Task: estimate the r2SCAN result for cubic Ba2TiNbO6 (Fm-3m).
Answer: density 6.40 g/cm³, energy above competing phases -3 meV/atom, cohesive energy 6.50 eV/atom and states at Fermi level 0.23 per eV per atom

Q: What does r2SCAN give for MgBe2Cl6 (Fdd2)?
A: The density is 1.89 g/cm³, the energy above competing phases is 36 meV/atom and the cohesive energy is 3.69 eV/atom.

Q: What does r2SCAN give for orthorhombic ZnSnSiO5 (Pnnm)?
A: The density is 4.68 g/cm³ and the cohesive energy is 5.09 eV/atom.

Task: estimate the r2SCAN+U result for monoclinic PbVO4 (C2/c).
Answer: density 5.50 g/cm³ and energy above competing phases 26 meV/atom

Task: estimate the r2SCAN+rVV10 result for triclinic GdIn7TeSe19 (P1).
Answer: density 5.32 g/cm³, energy above competing phases 74 meV/atom and cohesive energy 3.28 eV/atom

Task: estimate the r2SCAN+rVV10 result for hexagonal CsNb2AsSe2 (P-6m2).
Answer: density 6.86 g/cm³, energy above competing phases 109 meV/atom, cohesive energy 4.80 eV/atom and states at Fermi level 0.19 per eV per atom

Task: estimate the r2SCAN result for Dy15H4O15F11 (Cm).
Answer: density 8.30 g/cm³ and energy above competing phases 7 meV/atom

Q: What does r2SCAN+rVV10 give for GaAl2Se3 (P-31m)?
A: The density is 4.00 g/cm³, the energy above competing phases is 68 meV/atom and the cohesive energy is 3.87 eV/atom.

Task: estimate the r2SCAN result for monoclinic CaY7Ag2GeSi6As3 (Cm).
Answer: density 5.03 g/cm³, energy above competing phases 30 meV/atom, cohesive energy 4.85 eV/atom and states at Fermi level 0.29 per eV per atom

Q: What does r2SCAN give for hexagonal NaLaGd6Zr2N10 (P-6m2)?
A: The density is 7.97 g/cm³ and the cohesive energy is 6.08 eV/atom.

Task: estimate the r2SCAN+rVV10 result for trigonal Ga2O3 (P-3m1).
Answer: density 5.61 g/cm³, energy above competing phases 169 meV/atom and cohesive energy 4.90 eV/atom
Experimentally, Ga2O3 (C2/m) has a cohesive energy of 4.94 eV per atom (heats of formation). Experimentally, Ga2O3 (α, corundum, R-3c) has a density of 6.4666 g/cm³.

Q: What does r2SCAN+rVV10 give for monoclinic Na18LiMg17RhBi17 (Pm)?
A: The density is 4.95 g/cm³, the energy above competing phases is 52 meV/atom, the cohesive energy is 2.36 eV/atom and the states at Fermi level is 0.19 per eV per atom.

Q: What does r2SCAN give for LiGdCu8Sb6F48 (Fm-3m)?
A: The density is 3.66 g/cm³, the energy above competing phases is 88 meV/atom and the cohesive energy is 3.77 eV/atom.

Q: What does r2SCAN give for tetragonal CsScO2 (P4/nmm)?
A: The density is 4.50 g/cm³, the energy above competing phases is 18 meV/atom and the cohesive energy is 5.50 eV/atom.

Q: What does r2SCAN give for orthorhombic SrRuSb2 (Cmcm)?
A: The density is 7.25 g/cm³, the cohesive energy is 3.85 eV/atom and the states at Fermi level is 0.421 per eV per atom.

Q: What does r2SCAN give for orthorhombic NaAuIn3Pb (Pmma)?
A: The density is 8.21 g/cm³, the energy above competing phases is 81 meV/atom, the cohesive energy is 2.61 eV/atom and the states at Fermi level is 0.39 per eV per atom.

Task: estimate the r2SCAN result for Ti15Ga5Sn4 (Ima2).
Answer: density 6.14 g/cm³, energy above competing phases 6 meV/atom, cohesive energy 4.53 eV/atom and states at Fermi level 0.74 per eV per atom

Task: estimate the r2SCAN result for Zn3SiAs2S2 (P-4m2).
Answer: density 4.43 g/cm³, energy above competing phases 32 meV/atom and cohesive energy 3.19 eV/atom

Q: What does r2SCAN+U give for orthorhombic Mg2ZrV2O6 (Pnma)?
A: The density is 4.73 g/cm³ and the energy above competing phases is 66 meV/atom.

Q: What does r2SCAN give for orthorhombic CaIn3GeN5 (C2221)?
A: The density is 5.92 g/cm³, the energy above competing phases is 53 meV/atom and the cohesive energy is 4.04 eV/atom.

Q: What does r2SCAN+U give for ilmenite-type NiMnO3?
A: The density is 5.67 g/cm³ and the energy above competing phases is -43 meV/atom.

Task: estimate the r2SCAN result for tetragonal CaAg2O4 (I41/a).
Answer: density 5.99 g/cm³, energy above competing phases -61 meV/atom and cohesive energy 3.85 eV/atom

Q: What does r2SCAN give for cubic Zr3SnC (Pm-3m)?
A: The density is 7.07 g/cm³, the energy above competing phases is 175 meV/atom, the cohesive energy is 6.21 eV/atom and the states at Fermi level is 0.72 per eV per atom.

Task: estimate the vdW-DF-cx result for NaBa2TcO6 (Fm-3m).
Answer: density 5.84 g/cm³

Q: What does r2SCAN+rVV10 give for orthorhombic Rb4KCuO3 (Immm)?
A: The density is 3.87 g/cm³ and the cohesive energy is 3.01 eV/atom.

Task: estimate the r2SCAN+rVV10 result for tetragonal KLiO (P4/nmm).
Answer: density 2.71 g/cm³, energy above competing phases 8 meV/atom and cohesive energy 3.40 eV/atom

Task: estimate the r2SCAN+rVV10 result for monoclinic Se8S (C2).
Answer: density 4.60 g/cm³, energy above competing phases 8 meV/atom and cohesive energy 2.74 eV/atom

Q: What does r2SCAN give for orthorhombic GdScS3 (Pnma)?
A: The density is 4.59 g/cm³, the energy above competing phases is -3 meV/atom and the cohesive energy is 5.67 eV/atom.

Task: estimate the r2SCAN result for triclinic Li4BeO3 (P-1).
Answer: density 2.13 g/cm³, energy above competing phases 5 meV/atom and cohesive energy 4.56 eV/atom

Q: What does r2SCAN give for tetragonal Zn2GaPN4 (I-4)?
A: The density is 5.63 g/cm³, the energy above competing phases is 12 meV/atom and the cohesive energy is 4.14 eV/atom.

Q: What does r2SCAN give for trigonal Li17Zr9N18 (P3m1)?
A: The density is 4.36 g/cm³, the energy above competing phases is 32 meV/atom, the cohesive energy is 5.02 eV/atom and the states at Fermi level is 0.20 per eV per atom.

Q: What does r2SCANh give for orthorhombic Ca7Zn8PdO16 (Pmn21)?
A: The density is 5.10 g/cm³ and the energy above competing phases is 80 meV/atom.